Calculated properties

We ran r2SCAN on a Mn<sub>Al</sub> center in PtAl<sub>2</sub> (platinum dialuminide) [Fm-3m, #225] (remark: not checked against measurements) and found that its heat of solution of manganese (references: bulk Mn and bulk Al) is 0.87 eV.
We ran HSE06 on r2SCAN geometries on an In atom (bonded to 4 O; 3.18 Å from the defect) at interstitial H (charge +1; as a hydroxyl; nearest metals In at 2.7 Å, In at 2.7 Å, In at 2.7 Å, In at 3.2 Å and In at 3.8 Å) in amorphous-phase In<sub>2</sub>O<sub>3</sub> (remark: such values missed their lab check, which had only other elements; a learned potential made the glass; the structure isn't a minimum in HSE06) and found that its ¹¹⁵In quadrupolar coupling constant C_Q is -142 MHz.